First-principles data

Calculations on MgGa2GeO6 (R-3m) with r2SCAN yield a density of 5.20 g/cm³, an energy above competing phases of 188 meV/atom and a cohesive energy of 4.86 eV/atom. Calculations on beta-Ti3Au with r2SCAN yield a density of 8.59 g/cm³, an energy above competing phases of -112 meV/atom, a cohesive energy of 4.76 eV/atom and a states at Fermi level of 0.85 per eV per atom. With r2SCAN, we obtain for SrPrMn2As2N (I4mm) a density of 5.70 g/cm³, an energy above competing phases of 94 meV/atom and a states at Fermi level of 0.17 per eV per atom. Calculations on CuGa2RhS5 (Cmcm) with r2SCAN+rVV10 yield a density of 4.42 g/cm³, an energy above competing phases of 184 meV/atom, a cohesive energy of 4.03 eV/atom and a states at Fermi level of 0.30 per eV per atom. With r2SCAN+rVV10, we obtain for AuCrGeTe5 (Pm) a density of 7.18 g/cm³, a cohesive energy of 3.19 eV/atom and a states at Fermi level of 0.185 per eV per atom. With r2SCAN+rVV10, we obtain for Ag2Nb2S5 (Pmm2) a density of 4.52 g/cm³, an energy above competing phases of 111 meV/atom, a cohesive energy of 4.68 eV/atom and a states at Fermi level of 0.36 per eV per atom. With r2SCAN+rVV10, we obtain for AgZn3ScSe5 (R3m) a density of 5.50 g/cm³, an energy above competing phases of 11 meV/atom and a cohesive energy of 3.59 eV/atom. With r2SCAN, we obtain for TcNiSi2 (Ibam) a density of 7.33 g/cm³, an energy above competing phases of 63 meV/atom, a cohesive energy of 5.55 eV/atom and a states at Fermi level of 0.36 per eV per atom. Calculations on Ba3MoOSe4 (Cm) with r2SCAN yield a density of 5.42 g/cm³, an energy above competing phases of 418 meV/atom and a cohesive energy of 4.40 eV/atom. Calculations on RuIrTaSe6 (P-1) with r2SCAN+rVV10 yield a density of 8.09 g/cm³, an energy above competing phases of 80 meV/atom and a cohesive energy of 4.92 eV/atom. Calculations on Cu4Mg3Fe2Al8Te20 (I-42m) with r2SCAN yield a density of 4.79 g/cm³, an energy above competing phases of 37 meV/atom and a cohesive energy of 3.31 eV/atom. With r2SCAN+rVV10, we obtain for AuScO (P4/nmm) a density of 9.30 g/cm³, an energy above competing phases of 111 meV/atom, a cohesive energy of 6.00 eV/atom and a states at Fermi level of 0.12 per eV per atom. With r2SCAN+U+rVV10, we obtain for HoCoFeCl7 (C2) a density of 3.92 g/cm³ and an energy above competing phases of 4 meV/atom. As measured, MnFe2O4 (jacobsite, spinel, Fd-3m) has a density of 4.99 g/cm³ (298 K, X-ray diffraction). With r2SCAN+U+rVV10, we obtain for MnFe2O4 (P-3m1) a density of 4.81 g/cm³. Calculations on Cu5InO4 (P21/c) with r2SCAN yield a density of 6.25 g/cm³, an energy above competing phases of 64 meV/atom and a cohesive energy of 4.11 eV/atom. With r2SCAN, we obtain for SrY2ZnO5 (P4/ncc) a density of 5.80 g/cm³, an energy above competing phases of 47 meV/atom and a cohesive energy of 5.99 eV/atom. Calculations on HgAl2O4 (P21/c) with r2SCAN+rVV10 yield a density of 6.70 g/cm³ and a cohesive energy of 5.34 eV/atom. Calculations on Mn8Co16Si7B (Fm-3m) with r2SCAN yield a density of 7.71 g/cm³, an energy above competing phases of 53 meV/atom, a cohesive energy of 4.80 eV/atom and a states at Fermi level of 0.31 per eV per atom. Calculations on NiHf2GeTe5 (R3m) with r2SCAN+rVV10 yield a density of 8.08 g/cm³, an energy above competing phases of 165 meV/atom, a cohesive energy of 4.44 eV/atom and a states at Fermi level of 0.24 per eV per atom. Calculations on BaSr2MoSe6 (P1) with r2SCAN yield a density of 5.01 g/cm³, an energy above competing phases of 88 meV/atom and a cohesive energy of 4.22 eV/atom. With r2SCAN, we obtain for RuSiO4 (P-421m) a density of 5.85 g/cm³, an energy above competing phases of 124 meV/atom and a cohesive energy of 5.70 eV/atom. Calculations on CaAl2TaS6 (P2/m) with r2SCAN yield a density of 3.65 g/cm³, an energy above competing phases of 87 meV/atom and a cohesive energy of 4.91 eV/atom. With PBEsol, we obtain for LaPaB8 (P42/mnm) a density of 7.29 g/cm³, an energy above competing phases of 25 meV/atom and a states at Fermi level of 0.37 per eV per atom. With r2SCAN, we obtain for FeZnGaGe (P21/c) a density of 7.07 g/cm³ and a cohesive energy of 3.19 eV/atom.